Computed values

Within DFT-PBE, caesium silver antimony iodide in P4/mmm, No. 123 is found to have a lowest optical phonon at the zone centre (negative if imaginary) of -46.28 cm⁻¹.
Within PET-MAD-S 1.6 (machine-learned potential), NaLaMoO5 in P4/nmm is found to have a lowest optical phonon at the zone centre (negative if imaginary) of -63.13 cm⁻¹.
CuTiO2 in R3m was studied in SevenNet-0 (machine-learned potential) (remark: doubtful: it relaxed to a cell whose proportions differ from the given one's by over 8%), where its lowest optical phonon at the zone centre (negative if imaginary) equals -75.24 cm⁻¹.
Within DFT-PBE, the tungsten molybdenum nitride W2MoN3 in P-6m2, No. 187 is found to have a lowest optical phonon at the zone centre (negative if imaginary) of 80.38 cm⁻¹.
B2 AlPd (+1% biaxial strain in the (110) plane, other dimensions held) was studied in DFT-PBEsol, where its lowest optical phonon at the zone centre (negative if imaginary) equals 222.6 cm⁻¹.
Within PET-OMat-S (machine-learned potential), ZB indium(III) phosphide (-1% uniaxial strain along [110]) is found to have a lowest optical phonon at the zone centre (negative if imaginary) of 284.6 cm⁻¹.
cubic BZO in Pm-3m, No. 221 was studied in DFT-PBEsol, where its lowest optical phonon at the zone centre (negative if imaginary) equals 88.52 cm⁻¹.
Al4Se3S in P3m1, No. 156 was studied in PET-MAD-S 1.6+D3(BJ) (machine-learned potential), where its lowest optical phonon at the zone centre (negative if imaginary) equals 22.02 cm⁻¹.
Within MACE-MPA-0 (machine-learned potential), intermetallic Pt2CoCu9 in P4/mmm, No. 123 is found to have a lowest optical phonon at the zone centre (negative if imaginary) of 69.88 cm⁻¹.
tungsten tetraboride in Immm, No. 71 was studied in PET-OMat-S (machine-learned potential), where its lowest optical phonon at the zone centre (negative if imaginary) equals 359.8 cm⁻¹.
fluorite-type stannic oxide in Fm-3m, No. 225 was studied in DFT-PBE, where its lowest optical phonon at the zone centre (negative if imaginary) equals 293.2 cm⁻¹.
Pb2Bi2Se5 in P-3m1 was studied in DFT (LDA), where its lowest optical phonon at the zone centre (negative if imaginary) equals 31.89 cm⁻¹.